DFT results

We ran ωB97M-V/SMD//B3LYP-D4 on HF2⁻-induced splitting of MoO2(OH)-OMoO2OH (MoO3 model cluster) at its Mo–O bond under aqueous conditions (no further explicit waters, etchant at 1 mol/L, a path on which the metal first binds the new group) (remark: this method missed its lab check; includes the metal's uptake of water; the metal may hold too few waters; with so few waters the separated reactants lie too high, so the etchant seems too reactive; forms with a further bridge, which can be much lower, were left out) and found that its electronic energy of the reactant complex relative to the separated reactants is -65.6 kJ/mol, its electronic energy of the first transition state relative to the separated reactants (Mo-F forms) is -57.1 kJ/mol, its electronic energy of the intermediate relative to the separated reactants (with the bond whole and a new group other than water on the metal) is -85.1 kJ/mol, its electronic energy of the second transition state relative to the separated reactants (Mo-F forms, Mo-O breaks and H transfer) is -62.5 kJ/mol and its electronic energy of the product complex relative to the separated reactants is -91.8 kJ/mol.
We ran ωB97M-V/SMD//B3LYP-D4 on the Si-O bond-breaking step in the wet etch of Si(CH3)2(OH)-OSi(OH)3 (cluster model of an organosilicate low-k dielectric) by aqueous OH⁻ with N(CH3)4⁺ (3 further explicit waters, etchant at 1 mol/L, its parts already together, associative path) (remark: this method missed its lab check) and found that its electronic energy of the reactant complex relative to the separated reactants is -106.0 kJ/mol, its electronic energy of the first transition state relative to the separated reactants (Si-O forms and H transfer) is -38.1 kJ/mol, its electronic energy of the intermediate relative to the separated reactants (adduct) is -57.4 kJ/mol, its electronic energy of the second transition state relative to the separated reactants (Si-O breaks) is -38.2 kJ/mol and its electronic energy of the product complex relative to the separated reactants is -93.3 kJ/mol.
When the breaking of the Si-O bond in a cluster model of SiO2, Si(OH)2F-OSi(OH)3, on reaction with HF in the aqueous phase (4 further explicit waters, etchant at 1 mol/L, associative path) is calculated with ωB97M-V/SMD//B3LYP-D4 (remark: this method missed its lab check), the electronic energy of the reactant complex relative to the separated reactants is -65.4 kJ/mol, the electronic energy of the first transition state relative to the separated reactants (Si-F forms) is -51.2 kJ/mol, the electronic energy of the first intermediate relative to the separated reactants (adduct) is -72.7 kJ/mol, the electronic energy of the second transition state relative to the separated reactants (H transfer) is -45.4 kJ/mol, the electronic energy of the second intermediate relative to the separated reactants (adduct) is -53.2 kJ/mol and the electronic energy of the third transition state relative to the separated reactants (Si-O breaks) is -44.6 kJ/mol.
When the aqueous cleavage of the Ge-Si bond of GeH2(SiH3)-SiH3 (a cluster model of SiGe) by F⁻ (4 further explicit waters, etchant at 1 mol/L, direct path with no adduct) is calculated with ωB97M-V/SMD//B3LYP-D4 (remark: this method missed its lab check), the electronic energy of the reactant complex relative to the separated reactants is -23.1 kJ/mol, the electronic energy of the first transition state relative to the separated reactants (Ge-F forms, Ge-O forms and Ge-Si breaks) is 117.2 kJ/mol, the electronic energy of the intermediate relative to the separated reactants (with the bond broken and a new group on the center) is 103.7 kJ/mol, the electronic energy of the second transition state relative to the separated reactants (Ge-F breaks and H transfer) is 121.2 kJ/mol and the electronic energy of the product complex relative to the separated reactants is -1.4 kJ/mol.
We ran ωB97M-V/SMD//B3LYP-D4 on water attack on B(OH)2–OSi(OH)3 with B–O bond rupture in the aqueous phase (molecular model of borosilicate glass) (4 further explicit waters, in pure water, associative path) (remark: this method missed its lab check) and found that its electronic energy of the reactant complex relative to the separated reactants is -56.3 kJ/mol, its electronic energy of the first transition state relative to the separated reactants (B-O forms) is -31.9 kJ/mol, its electronic energy of the first intermediate relative to the separated reactants (adduct) is -45.7 kJ/mol, its electronic energy of the second transition state relative to the separated reactants (H transfer) is -22.7 kJ/mol, its electronic energy of the second intermediate relative to the separated reactants (adduct) is -22.5 kJ/mol and its electronic energy of the third transition state relative to the separated reactants (B-O breaks and 2 H transfers) is -5.3 kJ/mol.
We ran ωB97M-V/SMD//B3LYP-D4 on hydrolysis of the Mo–O bond in the MoO3 cluster model MoO2(OH)-OMoO2OH by H2O in aqueous solution (2 further explicit waters, in pure water, hydrolysis) (remark: this method missed its lab check; includes the metal's uptake of water; the metal may hold too few waters; forms with a further bridge, which can be much lower, were left out) and found that its electronic energy of the reactant complex relative to the separated reactants is -78.2 kJ/mol, its electronic energy of the transition state relative to the separated reactants (Mo-O breaks) is -40.2 kJ/mol and its electronic energy of the product complex relative to the separated reactants is -42.1 kJ/mol.
When the breaking of the Sn-O bond in a cluster model of SnO2, Sn(OH)F2-OSn(OH)3, on reaction with H3PO4 in the aqueous phase (3 further explicit waters, etchant at 1 mol/L, a path on which the metal first binds the new group) is calculated with ωB97M-V/SMD//B3LYP-D4 (remark: this method missed its lab check; includes the metal's uptake of water; the metal may hold too few waters; forms with a further bridge, which can be much lower, were left out), the electronic energy of the reactant complex relative to the separated reactants is -210.6 kJ/mol, the electronic energy of the first transition state relative to the separated reactants (Sn-O forms) is -189.0 kJ/mol, the electronic energy of the intermediate relative to the separated reactants (with the bond whole and a new group other than water on the metal) is -250.6 kJ/mol and the electronic energy of the product complex relative to the separated reactants is -217.2 kJ/mol.
When rupture of the silicon–oxygen bond of the low-k organosilicate model compound Si(CH3)(OH)2-OSiH3 by the OH⁻ anion in an aqueous medium (1 further explicit water, etchant at 1 mol/L, associative path) is calculated with ωB97M-V/SMD//B3LYP-D4 (remark: this method missed its lab check; with so few waters the separated reactants lie too high, so the etchant seems too reactive), the electronic energy of the reactant complex relative to the separated reactants is -79.6 kJ/mol, the electronic energy of the first transition state relative to the separated reactants (Si-O forms and H transfer) is -29.7 kJ/mol, the electronic energy of the intermediate relative to the separated reactants (adduct) is -59.4 kJ/mol, the electronic energy of the second transition state relative to the separated reactants (Si-O breaks) is -50.2 kJ/mol and the electronic energy of the product complex relative to the separated reactants is -82.8 kJ/mol.